Calculated properties

Q: What does r2SCAN on r2SCAN+rVV10 geometries give for a Pca2_1 HfO₂ (011) slab in vacuum (10 cation layers) (bare slab, polar direction along c) (remark: not checked against measurements; includes the effect of the field from its faces' net charge; it may have no barrier to the lower form; only metastable)?
A: The excess energy per surface area (mean of both faces, relative to the crystal) is 1.983 J/m² and the energy relative to the bulk monoclinic (P21/c) phase is 521.4 meV per cation.

Task: estimate the one-shot HSE06 on r2SCAN+rVV10 orbitals and geometries result for a Pca2_1 ZrO₂ (011) slab in vacuum (10 cation layers) (c as the polar axis, unpassivated, surface polarity assigned as cleaved) (remark: not checked against measurements; the film left that phase as it relaxed, and what it became depends on the search).
Answer: excess energy per surface area (mean of both faces, relative to the crystal) 1.205 J/m² and energy relative to the bulk monoclinic (P21/c) phase 346.8 meV per cation

Q: What does LDA on r2SCAN+rVV10 geometries give for a Pca2_1 Hf₀.₅Zr₀.₅O₂ (011) slab in vacuum (8 cation layers) (polar axis c, Hf and Zr in alternate planes, at +1.5% biaxial strain, bare, faces named by its polarization as cut) (remark: not checked against measurements; the film left that phase as it relaxed, and what it became depends on the search)?
A: The excess energy per surface area (mean of both faces, relative to the equally strained crystal) is 1.532 J/m², the energy relative to the bulk monoclinic (P21/c) phase without strain is 542.3 meV per cation and the vacuum level at the polarization's positive face minus that at its negative face is 0.01 eV.

Task: estimate the PBEsol on r2SCAN+rVV10 geometries result for a free-standing wurtzite (P6_3mc) AlN(0001) slab with 6 cation layers (nothing adsorbed on either face) (remark: not checked against measurements; unsure, as the film's gap is nearly or fully closed in r2SCAN+rVV10; includes the effect of the field from its faces' net charge; it may have no barrier to the lower form; only metastable).
Answer: excess energy per surface area (mean of both faces, relative to the crystal) 3.612 J/m² and energy relative to the bulk wurtzite (P63mc) phase 626.0 meV per cation

Q: What does one-shot HSE06 on r2SCAN+rVV10 orbitals and geometries give for a free-standing wurtzite (P6_3mc) ZnO(0001) slab with 5 cation layers (bare, faces named by its polarization as cut) (remark: not checked against measurements; the film left that phase as it relaxed, and what it became depends on the search)?
A: The excess energy per surface area (mean of both faces, relative to the crystal) is 1.409 J/m² and the energy relative to the bulk wurtzite (P63mc) phase is 318.1 meV per cation.